Calculated properties

a-InGaO (In:Ga = 2:1), O atom (bonded to 3 In and 1 Ga; 3.88 Å from the defect) at an O vacancy holding two H (charge +2; as one H on metal and a hydroxyl; the missing O was bonded to 1 In and 2 Ga; nearest metals Ga at 2.0 Å, Ga at 2.1 Å, In at 2.4 Å, In at 3.0 Å and Ga at 3.7 Å); r2SCAN (remark: such values missed their lab check; a learned potential made the glass); quadrupole coupling C_Q of ¹⁷O -2.20 MHz; field-gradient asymmetry η 0.82
HCO adsorbed on Mo(110) precovered with 1.1 PhMe per nm², slab area 1.75 × 10⁻¹⁴ cm² per cell; optB88-vdW//rev-vdW-DF2 (remark: the same calculation in rev-vdW-DF2 missed its lab check on clean surfaces); formation energy (against CH4(g), H2O(g) and H2(g)) 0.15 eV
HfF₄(100), ligand transfer F* + BCl3 → Cl* + BFCl2, which hands Cl to a top Hf atom (originally bonded to 6 F), periodic surface cell, 1.52 nm² in area; HSE06-D3(BJ)//r²SCAN+rVV10 (remark: r2SCAN+rVV10 missed its lab check on barriers; a more strongly bound state lies off this path); overall barrier (largest rise from any state to a later one, desorption included) 0.27 eV
O vacancy near the SiO₂/4H-SiC interface on the polar basal-plane faces, 1.2 Å into the amorphous SiO2 from interface 2, the C face, (000-1), of 4H-SiC against SiO2, total charge 0, reaction: Si-Si + H2O → Si-OH + H-Si; r²SCAN+rVV10 (remark: one path at one site in one model; not checked against measurements); energy of the initial state relative to the neutral site alone and H2O in the gas -0.69 eV; energy of the final state relative to the neutral site alone and H2O in the gas -2.98 eV